Computed values

amorphous Al2O3 with 7.2 OH per nm², reaction OH* + benzotriazole → C6H4N3* + H2O, 1.11 nm² cell, gas at 10 Pa by transition-state theory on ωB97M-V//r²SCAN+rVV10 (remark: r2SCAN+rVV10 missed its lab check on sticking probabilities; a higher saddle may lie on the way; one patch of a glass that a learned potential made; other bonds change too; the slab has a lower form) → base-10 logarithm of the reverse rate coefficient in s⁻¹ at 250 °C 12.2, base-10 logarithm of the reactive sticking coefficient, 250 °C 0.0
Cu₂O(100) with 5.6 bridging OH/nm² (model of native copper oxide), reaction O-H* + MoOCl4 → O-MoOCl3* + HCl, 1.43 nm² cell, gas at 10 Pa by transition-state theory on optB88-vdW//r²SCAN+rVV10 (remark: r2SCAN+rVV10 missed its lab check on sticking probabilities; a spin crossing wasn't calculated; with estimated vibrations) → base-10 logarithm of the reverse rate coefficient in s⁻¹ at 250 °C 11.6, base-10 logarithm of the reactive sticking coefficient, 250 °C 0.0
bare TiN(100) surface, reaction Ru(EtCp)2 → C14H17Ru* + H* (by C-H scission, on the surface's metal atoms; Ru(EtCp)2 = bis(ethylcyclopentadienyl)ruthenium), 1.16 nm² cell, gas at 10 Pa by transition-state theory on optB88-vdW//r²SCAN+rVV10 (remark: r2SCAN+rVV10 missed its lab check on sticking probabilities; crowded by its periodic images) → base-10 logarithm of the reverse rate coefficient in s⁻¹ at 250 °C 6.0, base-10 logarithm of the reactive sticking coefficient, 250 °C -6.0
hydroxylated monoclinic ZrO₂(-111) with 4.5 bridging OH nm⁻², reaction O-H* + MoO2Cl2 → O-MoO2Cl* + HCl, 1.33 nm² cell, gas at 10 Pa by transition-state theory on r²SCAN+rVV10 (remark: this method missed its lab check on sticking probabilities; a higher saddle may lie on the way; the saddle covers only part of the step) → base-10 logarithm of the reverse rate coefficient in s⁻¹ at 250 °C 6.7, base-10 logarithm of the reactive sticking coefficient, 250 °C 0.0
bare (110) face of tungsten, reaction Hf(MeCp)2Me(OMe) → C14H19HfO* + H* (by C-H scission; Hf(MeCp)2Me(OMe) = methoxo(methyl)bis(methylcyclopentadienyl)hafnium) at a full inhibitor layer of butanal (bound by butanal → C4H7O* + ½ H2; 4.0 per nm²), 1.48 nm² cell, gas at 10 Pa by transition-state theory on optB88-vdW//r²SCAN+rVV10 (remark: not checked against measurements; a product has no bond to the surface, and might desorb; with estimated vibrations) → base-10 logarithm of the reverse rate coefficient in s⁻¹ at 250 °C 4.7
amorphous SiO₂ surface with an OH density of 4.1 nm⁻², reaction O-H* + HfCp(NMe2)3 → O-Hf(C5H5)(NMe2)2* + HNMe2 (HfCp(NMe2)3 = (cyclopentadienyl)tris(dimethylamido)hafnium) at a full inhibitor layer of bis(dimethylamino)dimethylsilane (bound by SiMe2(NMe2)2 + H* → SiC4H12N* + C2H7N; 2.1 per nm²), 1.45 nm² cell, gas at 10 Pa by transition-state theory on r²SCAN+rVV10 (remark: not checked against measurements; an unconfirmed saddle; includes a rearrangement of the surface; one patch of a glass that a learned potential made; the slab has a lower form; with estimated vibrations) → base-10 logarithm of the reverse rate coefficient in s⁻¹ at 250 °C 4.9
bare (0001) face of ruthenium, reaction RuO4 → RuO3* + O* at a full inhibitor layer of butylphosphonic acid (bound by BuPO3H2 → PC4H10O3* + ½ H2; 5.7 per nm²), less one molecule per cell,, 1.57 nm² cell, gas at 10 Pa by transition-state theory on rev-vdW-DF2//r²SCAN+rVV10 (remark: not checked against measurements; from a constrained structure, not a true saddle; other bonds change too; the rate leaves out the wait in a deeper state, so may be far too fast; the reference layer relaxed to a lower form; the top may be a constrained point on the way into the layer; with estimated vibrations) → base-10 logarithm of the reverse rate coefficient in s⁻¹ at 250 °C -14.4, base-10 logarithm of the reactive sticking coefficient, 250 °C 0.0
amorphous HfO₂ surface with an OH density of 6.7 nm⁻², reaction [C5H7O2]* + HfCp2Me2 → Me* + [C5H7O2]Hf(C5H5)2Me* (HfCp2Me2 = bis(cyclopentadienyl)dimethylhafnium) at a full inhibitor layer of acetylacetone (enol) (bound by Hacac + OH* → C5H7O2* + H2O; 3.3 per nm²), less one molecule per cell,, 1.19 nm² cell, gas at 10 Pa by transition-state theory on optB88-vdW//r²SCAN+rVV10 (remark: not checked against measurements; a product has no bond to the surface, and might desorb; an unconfirmed saddle; one patch of a glass that a learned potential made; with estimated vibrations) → base-10 logarithm of the reverse rate coefficient in s⁻¹ at 250 °C 5.0
bare (111) face of copper, reaction Ru(chd)(CO)3 → RuC8H7O2* + H* + CO* (in which further bonds part too; Ru(chd)(CO)3 = tricarbonyl(1,3-cyclohexadiene)ruthenium), 0.88 nm² cell, gas at 10 Pa by transition-state theory on optB88-vdW//r²SCAN+rVV10 (remark: r2SCAN+rVV10 missed its lab check on sticking probabilities; a lower, reacted state exists; other bonds change too; with estimated vibrations) → base-10 logarithm of the reverse rate coefficient in s⁻¹ at 250 °C -0.2
bare tetragonal W2N(001), of the β-Mo2N type, reaction RuO4 → RuO3* + O*, 1.46 nm² cell, gas at 10 Pa by transition-state theory on r²SCAN+rVV10 (remark: this method missed its lab check on sticking probabilities; a higher saddle may lie on the way; a structure isn't fully relaxed; other bonds change too; the product is barely a minimum; the saddle may be that of another motion; the slab has a lower form) → base-10 logarithm of the reverse rate coefficient in s⁻¹ at 250 °C 12.4
β-Si₃N₄(0001) with mixed OH/NH termination (6.0 and 6.0 groups per nm², respectively), reaction O-H* + Hf(NMe2)4 → O-Hf(NMe2)3* + HNMe2 (Hf(NMe2)4 = tetrakis(dimethylamido)hafnium), 1.50 nm² cell, gas at 10 Pa by transition-state theory on rev-vdW-DF2//r²SCAN+rVV10 (remark: this method missed its lab check on sticking probabilities; a lower path may exist; the slab has a lower form) → base-10 logarithm of the reverse rate coefficient in s⁻¹ at 250 °C 8.9, base-10 logarithm of the reactive sticking coefficient, 250 °C 0.0
AlN(0001) with 3/4 ML NH₂ and 1/4 ML NH₃ on the top-layer Al atoms, reaction N-H* + MoO2Cl2 → N-MoO2Cl* + HCl, 1.00 nm² cell, gas at 10 Pa by transition-state theory on optB88-vdW//r²SCAN+rVV10 (remark: r2SCAN+rVV10 missed its lab check on sticking probabilities; a higher saddle may lie on the way; a lower path may exist; other bonds change too; the adsorbed by-product has given its proton to another atom; the polar slab has an unscreened field; the saddle may be that of another motion) → base-10 logarithm of the reverse rate coefficient in s⁻¹ at 250 °C 3.0
bare (110) face of molybdenum, reaction MoO2(acac)2 → MoO(acac)2* + O* (MoO2(acac)2 = bis(acetylacetonato)dioxomolybdenum) at a full inhibitor layer of acetic acid (bound by AcOH → C2H3O* + O* + ½ H2; 3.9 per nm²), 1.54 nm² cell, gas at 10 Pa by transition-state theory on optB88-vdW//r²SCAN+rVV10 (remark: not checked against measurements; other bonds change too; with estimated vibrations) → base-10 logarithm of the reverse rate coefficient in s⁻¹ at 250 °C 5.2
unpassivated (010)-oriented NiSi (Pnma axes, with b the smallest lattice constant), reaction Ru(tmm)(CO)3 → Ru(tmm)(CO)2* + CO* (with further changes of bonds; Ru(tmm)(CO)3 = tricarbonyl(trimethylenemethane)ruthenium), 1.13 nm² cell, gas at 10 Pa by transition-state theory on rev-vdW-DF2//r²SCAN+rVV10 (remark: this method missed its lab check on sticking probabilities; a lower, reacted state exists; other bonds change too; the slab has a lower form) → base-10 logarithm of the reverse rate coefficient in s⁻¹ at 250 °C 7.0
amorphous Si2N2O with 1.7 NH2, 3.4 OH and 3.4 NH per nm², reaction O-H* + HfCl4 → O-HfCl3* + HCl, 1.18 nm² cell, gas at 10 Pa by transition-state theory on HSE06-D3(BJ)//r²SCAN+rVV10 (remark: r2SCAN+rVV10 missed its lab check on sticking probabilities; its edge-sharing tetrahedra may be unusually reactive; one patch of a glass that a learned potential made; the adsorbed by-product has given its proton to another atom; the saddle may be that of another motion; the slab has a lower form) → base-10 logarithm of the reverse rate coefficient in s⁻¹ at 250 °C 10.9